Task: estimate the DFT-LDA result for SnTiC2 in R-3m.
Answer: volume 11.2 Å^3/atom

Q: What does r²SCAN give for YScInN3 in C2/m?
A: The volume is 13.0 Å^3/atom.